* 3C-carborundum (No. 216), Ni_Si center, 3C polytype, charge 0, spin 1, about Cs symmetry, nucleus: Si with 4 C at 1.88 to 1.90 Å, 3.1 Å from the atom with the most spin, mean of 2 alike: DD-PBE0 on HSE06 geometries (remark: the isotropic part lacks core polarization) isotropic ²⁹Si hyperfine coupling a -6.45 MHz, axial ²⁹Si hyperfine coupling b (A∥ = a + 2b) -0.62 MHz
* amorphous phase of In-Ga-Zn-O with 1:2:1 cation stoichiometry, H atom (of a hydroxyl; nearest O at 0.970 and 2.19 Å; its O has Ga at 1.93 Å (which has 5 O), Ga at 1.94 Å (4 O)) at interstitial H (charge +1; as a hydroxyl; nearest metals Ga at 2.5 Å, Ga at 2.5 Å, Zn at 2.9 Å, In at 3.0 Å and In at 3.9 Å): HSE06 on r²SCAN geometries (remark: such values missed their lab check, which had only other elements; a learned potential made the glass) quadrupole coupling C_Q of ²H 0.284 MHz, field-gradient asymmetry η 0.09
* elementary step SiHCH2CHCH2* → CH2CHCH2* + SiH* on CoSi2(110) with mixed Co/Si termination: RPBE//rev-vdW-DF2 (remark: not checked against measurements; the surface itself rearranges) reaction energy (each species adsorbed separately) -0.09 eV
* wurtzite AlN (P63mc), Ni on Al's site, charge 0, spin 3/2, about C3v symmetry: PBEsol on HSE06 geometries net spin on all the Al atoms 0.13 electrons, net spin on all the N atoms 1.16 electrons, net spin on all the Ni atoms 1.71 electrons
* bare Pd(111), ordered monolayer of the phosphonic acid C8H19O3P (R-PO(OH)2 → RPO3H* + ½ H2, R = octyl), 5.09 molecules per nm², 1 per cell: rev-vdW-DF2 (remark: this kind of calculation missed its lab check; r2SCAN+rVV10's magnetism here may be an artefact; such tilts were far too large) tilt of the tails from the surface normal 32 degrees
* reaction Sc(Me-amd)Cp2* → Sc(CH3NC(CH3)NCH2)Cp2* + H* on Al/Sc-terminated Al3Sc(111) precovered with 2.0 Me-amd per nm², 2.03 nm² cell, Me-amd: N,N'-dimethylacetamidinate: harmonic transition-state theory on rev-vdW-DF2 (remark: this method missed its lab check on clean surfaces' barriers; may be too fast, as any rise to the separated fragments isn't counted) log10 of the forward rate constant in s⁻¹ (200 °C) 1.2, log10 of the forward rate constant in s⁻¹ (300 °C) 3.1, log10 of the forward rate constant in s⁻¹ (400 °C) 4.4, log10 of the reaction probability per collision from the gas (300 °C, if the layer doesn't block it) -8.7
* wurtzite GaN (P63mc), Pd on Ga's site, neutral, 3 unpaired electrons: r2SCAN on-site force constant of Pd (softest direction) 11.1 eV/Å², on-site force constant of Pd (intermediate direction) 11.1 eV/Å², on-site force constant of Pd (stiffest direction) 11.4 eV/Å²
* Ir(CH2CHCH2) adsorbed on Si-terminated IrSi(011) (axes b < a < c) precovered with 15.3 Si per nm², 1.57 nm² cell: rev-vdW-DF2 (remark: this method missed its lab check on clean surfaces; the surface itself rearranges; an adsorbed state may be short-lived; the layer is metastable) formation energy (against Ir(s), CH4(g) and H2(g)) 0.39 eV, change in adsorption energy from the clean surface (positive if weaker) -1.96 eV
* the gas-phase reaction Al(CH3CH(CH3)O)(CH3)2 + Si(OH)3(Si(OH)3) → Al(CH3CH(CH3)O)(Si(OH)3)(CH3) + Si(OH)3(CH3), second reactant: a molecular model of an oxygen vacancy, which is an Si-Si bond; surface modeled: silica: ωB97X-D3(BJ) (remark: another of the model's groups binds in the highest saddle, which may lie too low) transition-state entropy at 298 K and 1 bar (relative to the separated reactants, singlet path, step 2 of 2) -235.3 J/(mol K), zero-point contribution to the transition-state enthalpy (relative to the separated reactants, singlet path, step 2 of 2) 10.1 kJ/mol
* amorphous phase of In-Ga-Zn-O with 10:1:1 cation stoichiometry, O atom (bonded to 2 In, 1 Ga and 1 Zn; 2.55 Å from the defect) at interstitial H (charge -1; as H on metal; nearest metals Zn at 1.9 Å, Ga at 2.0 Å, In at 2.1 Å, In at 3.1 Å and In at 3.1 Å): LAK on r²SCAN geometries (remark: such values missed their lab check; a learned potential made the glass; usually not the lowest form at this charge) quadrupole coupling C_Q of ¹⁷O 3.38 MHz
* unsupported 2-cation-layer slab model of the rutile (P42/mnm) SnO2 (101) surface, bare surfaces: r²SCAN+rVV10 (remark: not checked against measurements) spacing between cation layers 1 and 2 (counted from the surface, mean of both faces) 2.508 Å
* RuCl4(ads) on NH-precovered Ru(0001) with a NH areal density of 7.9 × 10^14 cm⁻², slab cell with a surface area of 1.02 nm²: rev-vdW-DF2 (remark: this method missed its lab check on clean surfaces; it may split as it lands) change in adsorption energy from the clean surface (positive if weaker) 1.40 eV
* gaseous Pt(CH3CH(CH3)O)F5: ωB97X-D3(BJ) (remark: a species has a lower, rearranged form) dipole moment 8.44 D
* hydrogen-terminated silicon (100)-(2×1) with one hydrogen atom at each end of every dimer, band of the N-C stretch of CH2 bonded to C and N (mixed with the C-C stretch of CH3 bonded to C; the lower in wavenumber of 2 such; one mode per cell) at the reacting site after the step Si-H* + Hf(NEt2)4 → Si-Hf(NEt2)3* + HNEt2, 1.2 nm² per periodic cell: rev-vdW-DF2 (remark: not checked against measurements; the product may have lower forms) infrared intensity (per cell, field normal to the surface) 0.1 km/mol
* individual Y atom on the (111) surface of Cu: PBEsol (remark: the same calculation in r2SCAN+rVV10 missed its lab check on metal adatoms) adsorption energy from the free atom (negative if bound) -4.522 eV
* fluorinated m-HfO2(001) with 7.6 bridging F/nm², N atom (bonded to H and 2 Si) of intact adsorbed SiMe3(NHSiMe3), adsorption density 0.95 nm⁻²: r²SCAN+rVV10 (remark: one of several forms of this termination; the surface is metastable, as it has a lower form) bond length N-H 1.02 Å, bond length N-Si 1.73 Å, height above the adsorbate-free surface's top heavy atom 2.7 Å
* porous carbon-doped oxide (SiCOH) with a methyl-to-silicon ratio of 2:3 (Si27C18O45H54 supercell), reaction Si-O + CH3OH → Si-OCH3 + H-O of one molecule with one Si-O bond, single site chosen for a low-energy transition state: bond length 1.64 Å, Si under attack with 3 O and 1 C neighbors, departing O with 2 Si neighbors and a bond angle of 128°: r²SCAN+rVV10 (remark: this method missed its lab check on reaction energies; the glass is a bond-switching model) reaction energy (from the free gas and the empty glass, negative if favourable) -0.37 eV
* h-boron nitride (No. 194), (B_N + H_i) complex, at the measured lattice, charge 0, spin 1/2, about Cs symmetry, nucleus: N with 3 B at 1.45 Å, 3.26 Å from the atom with the most spin, mean of 2 alike: r²SCAN on HSE06 geometries quadrupole coupling eQVzz/h of ¹⁴N -0.07 MHz, net spin on the atom (in its Voronoi cell) 0.016 electrons
* capacitor at V = 0 (film: wurtzite ZnO (0001), both electrodes: IrO2 (101) with O termination), 8 cation planes thick, rutile IrO2 strained to fit the film, abrupt single-domain model, planes counted from the interface that the polarization points away from: r²SCAN+rVV10 (remark: not checked against measurements) mean cation Bader charge in cation plane 7 1.27 e, mean cation Bader charge in cation plane 8 1.24 e
* HfF4(100), reaction Hf(acnac)2* + F* + Hacnac(g) → Hf(acnac)3* + HF(g) (acnac = 4-iminopent-2-en-2-olate) at a top Hf atom (originally bonded to 6 F), 1.52 nm² cell: rev-vdW-DF2//r²SCAN+rVV10 (remark: not checked against measurements; a state may be metastable) reaction energy of the ligand's uptake 1.17 eV
* amorphous phase of In-Ga-Zn-O with 3:1:1 cation stoichiometry, O atom (bonded to 2 In and 1 Ga; 2.01 Å from the defect) at interstitial H (charge -1; as a hydroxyl; nearest metals Ga at 2.5 Å, In at 2.6 Å, In at 2.7 Å, Zn at 2.8 Å and In at 2.8 Å): r2SCAN (remark: not checked against measurements; a learned potential made the glass; it may ionize in a larger cell; metals trap two of the electrons, and in HSE06 such forms are almost never as stable as charge +1; without the cell's charged background, about 0.2 eV higher per unit of positive charge; with the core hole its sign may differ) initial-state O 1s binding-energy shift (relative to its element's mean in the defect-free film) 0.17 eV, initial-state O 1s binding-energy shift (relative to the same atom without the defect) -0.04 eV
* a 5-atom Bi cluster on bare rutile TiO2(110), lowest form found, unreacted with the surface: rev-vdW-DF2 (remark: the same calculation in r2SCAN+rVV10 missed its lab check; depends on the slab's thickness) binding energy per atom against isolated adatoms (positive if bound) 1.42 eV, energy to detach one atom as an isolated adatom 1.70 eV, binding energy per atom against free atoms (positive if bound) 2.53 eV, energy to split into adsorbed clusters of 3 and 2 atoms 1.66 eV
* rhenium(11-20) surface (No. 194), slab thickness 16.5 Å, 1×1 surface unit cell, geometry optimized, interplanar distance at the cut 1.38 Å, uppermost Re atom: r2SCAN (remark: in r2SCAN the structure is unstable, or nearly so, even before it's strained) outward displacement from the bulk site -0.15 Å, lateral displacement from the bulk site 0.11 Å, Bader charge -0.09 e, shortest Re-Re distance 2.523 Å
* disilicon dinitride oxide(110) surface (No. 36), sinoite structure, axes c < b < a, 18.7 Å slab relaxed in the 1×1 surface cell, cleaved between atomic planes 1.47 Å apart, N-terminated on both sides, O atom 0.54 Å below the outermost atom: r2SCAN outward displacement from the bulk site 0.03 Å, lateral displacement from the bulk site 0.15 Å, Bader charge -1.64 e, shortest O-Si distance 1.596 Å
* initially bare diamond(100), with symmetric dimers (2×1), after adsorbing 15.8 HF per nm², removal of one surface atom as CF4(g), 1.01 nm² cell: RPBE//r²SCAN+rVV10 (remark: not checked against measurements; an upper bound; r2SCAN+rVV10's magnetism here may be an artefact) removal energy (at the easiest site found, with any ligands taken from the surface) 4.12 eV
* monoclinic gallium sesquioxide, (Al_Ga + Zn_Ga) complex, q = 0, S = 1/2, 4-fold and 6-fold coordinated Ga sites with mean O–Ga distances of 1.84 and 2.00 Å, approximate C1 symmetry: r²SCAN on HSE06 geometries net spin on all the Al atoms -0.01 electrons, net spin on all the Ga atoms -0.02 electrons, net spin on all the O atoms 1.01 electrons, net spin on all the Zn atoms 0.01 electrons
* gas-phase dissociative ionization e⁻ + NbF4(NHMe) → NbF4 + NHMe⁺ (rearranged) + 2 e⁻: CCSD(T)//ωB97X-D3(BJ) (remark: not checked against measurements) thermochemical threshold energy at 0 K 9.38 eV
* 2H-molybdenum(IV) selenide, Gd_Mo center: r²SCAN+rVV10 (remark: the spin is unsure) unpaired electrons outside 4f shells (charge -2) 1, unpaired electrons outside 4f shells (charge -3) 0.0
* zinc monoxide, Os_Zn center, charge +1, spin 3/2, about Cs symmetry, nucleus: Zn with 4 O at 1.95 Å, 3.47 Å from the atom with the most spin, mean of 2 alike: HSE06 (remark: the ground state is unsure; the isotropic part lacks core polarization) principal ⁶⁷Zn hyperfine value (smallest in size) 5.09 MHz, principal ⁶⁷Zn hyperfine value (middle in size) 5.32 MHz, principal ⁶⁷Zn hyperfine value (largest in size) 6.68 MHz
* gaseous PHBr2, name: dibromophosphine: binary-encounter-Bethe (BEB) theory on G0W0 levels//ωB97X-D3(BJ) (remark: not checked against measurements) total electron-impact ionization cross section at 70 eV 12.5 Å², total electron-impact ionization cross section at 100 eV 11.6 Å², total electron-impact ionization cross section at 200 eV 8.59 Å², total electron-impact ionization cross section at 500 eV 4.76 Å², total electron-impact ionization cross section at 1000 eV 2.81 Å²
* zinc-blende GaAs (F-43m), N on As's site next to a vacancy of As, net spin 1 μB at charge 0 and 0 μB at charge -1, in a metastable form at charge 0: DD-r²SCAN (remark: one charge is never the lowest (negative U); one vibration describes it poorly; from an extrapolated curve; such barriers missed their lab check, and real ones can be far lower) Marcus capture barrier (electron capture at charge 0) 0.00 eV, classical capture barrier from the configuration-coordinate curves (hole capture at charge -1) 0.05 eV, Marcus capture barrier (hole capture at charge -1) 0.01 eV
* InAl3As4 (P-43m), vanadium (V, which isn't a vacancy) on In's site, an ordered alloy, with the pure elements as reservoirs: HSE06 (remark: a hybrid suits this metal reservoir poorly; not checked against measurements) formation energy with Fermi level in mid gap 0.09 eV, most stable charge with Fermi level in mid gap 0.00 e, formation energy with Fermi level at valence band top (charge 0) 0.09 eV, formation energy with Fermi level at valence band top (charge -1) 1.59 eV